We ran PBE0 on CaMgGe (P-62m) (+1.6% uniaxial strain along [0001]) (remark: doubtful: the run may have ended in a false, metastable or unconverged electronic or spin state) and found that its strong-absorption onset (α = 10 μm⁻¹) is 1.779 eV, its 589 nm reflectivity is 59.10 %, its optical constant n at 589 nm is 6.137, its extinction coefficient κ (λ = 589 nm) is 3.013, its optical constant n at 193 nm is 1.000 and its extinction coefficient κ (λ = 193 nm) is 1.950.
We ran LDA on NaBaZnSb (F-43m) (in the unit cell of NaBaHgSb) and found that its electron effective mass is 0.19 m₀.
When Pb2Zn3S4Se (R3m) is calculated with r²SCAN, the volumetric mass density is 5.386 g/cm^3, the mean nearest-neighbour (NN) spacing is 2.488 Å, the a is 3.946 Å, the lattice constant c is 56.10 Å and the mean bond length between the Zn site and its 4 nearest neighbours is 2.389 Å.
We ran HSE06 on ordered CdS0.4Se0.6 (I4/mmm) (under uniaxial strain of -3.6% in the [001] direction, other dimensions fixed) and found that its calculated direct band gap is 1.360 eV.
When ordered Sn0.5Ge0.5Se (Imma) is calculated with PBEsol, the volume per atom is 23.8 Å³/atom.
We ran PBEsol on InSiO (R-3m) and found that its volumetric mass density is 5.516 g/cm^3, its mean nearest-neighbour (NN) spacing is 2.246 Å, its a is 3.715 Å, its lattice constant c is 24.01 Å and its mean bond length between the In site and its 4 nearest neighbours is 2.218 Å.
When Ba4SnF10 (I4/m) is calculated with M06-SX, the calculated electronic band gap is 6.23 eV.
When Pb5Sn2Te7 (Immm) (43% unlike-species pairs, Immm ordering) is calculated with HSE06, the calculated direct band gap is 0.774 eV.